Computed values

Q: What does DFT-r2SCAN give for HfO2 (space group C2/m)?
A: The distance to the next valence band is 0.03 eV.

Task: estimate the DFT-r2SCAN result for tetragonal PdK$_3$H$_5$ (space group P4/mbm).
Answer: distance to the next valence band 0.13 eV

Task: estimate the DFT-r2SCAN result for IrAsS (space group Pca21).
Answer: distance to the next valence band 0.00 eV

Q: What does r²SCAN+rVV10 give for tetragonal AlGaHgSe$_4$ (space group I-4)?
A: The distance to the next valence band is 0.00 eV.

Task: estimate the r²SCAN+rVV10 result for triclinic C$_{12}$H$_{10}$Br$_2$N$_2$Zn (space group P-1).
Answer: distance to the next valence band 0.17 eV

Task: estimate the DFT-r2SCAN result for orthorhombic SnTiO$_4$ (space group Cmmm).
Answer: distance to the next valence band 0.54 eV

Q: What does r²SCAN+rVV10 give for monoclinic CH$_6$N$_5$NaO$_3$ (space group C2/c)?
A: The distance to the next valence band is 0.03 eV.

Q: What does DFT-r2SCAN give for monoclinic ordered Na$_{0.5}$Li$_{0.5}$Al$_2$SiO$_6$H (space group C2)?
A: The distance to the next valence band is 0.00 eV.

Task: estimate the DFT-r2SCAN result for Li2MgGeCl6 (space group R3).
Answer: distance to the next valence band 0.99 eV

Q: What does r²SCAN+rVV10 give for olivine-type Ca$_2$SiSe$_4$?
A: The distance to the next valence band is 0.00 eV.

Task: estimate the DFT-r2SCAN result for rhombohedral InAuS$_2$ (space group R-3m).
Answer: distance to the next valence band 0.65 eV

Q: What does r²SCAN+rVV10 give for orthorhombic HPOF$_2$ (space group Pbca)?
A: The distance to the next valence band is 0.00 eV.